Simulation summary

[HSE06+D3] rhombohedral Ga4CdP4S [R3m]: theoretical minimum direct band gap = 2.47 eV, theoretical Eg (with SOC) = 2.30 eV, crystallographic density Dx = 4.43 g/cc, energy above the convex hull of competing phases = 20 meV atom⁻¹
[band alignment (HSE06, as a correction to r²SCAN+rVV10)] monoclinic TaCsSBr4(100) surface [C2]: HSE06 minimum band offset relative to rutile TiO2 = -0.94 eV, energy barrier for hole transfer from rutile-phase TiO2 calculated with HSE06 = -0.94 eV, electron barrier height Φe from rutile-phase TiO2 at the lowest-energy face calculated with HSE06 = 0.58 eV
[the study of adsorption in HSE06 (starting from r²SCAN's structures)] Cu3AsSe2S2 [C2], (101) surface: HSE06 adsorption energy of H = -0.91 eV, HSE06 adsorption energy of S = 0.35 eV, E_ads(H) − E_ads(S) (HSE06) = -1.26 eV
[r2SCAN] tetragonal Ga5Mn2 [P4/mbm]: minimum site-exchange energy of two unlike atoms = 1.65 eV
[the study of a defect (r²SCAN, against HSE06's band edges)] trigonal Ta2Zn4O9 [P-3c1], Ti_{Zn}: E_f(defect) at EF = (EV + EC)/2 for the most favorable chemical potentials = -1.07 eV
[the study of adsorption in HSE06 (starting from r²SCAN's structures)] monoclinic Zr6N5(131) surface [C2/m]: HSE06 adsorption energy of O = -2.477 eV
[r2SCAN] Ba2HfO4 [Pbam]: mean atomic volume = 16.8 Å^3/atom
[HSE06] orthorhombic BaRbPS4 [Pnma]: net magnetic moment μ = 0.00 μB per atom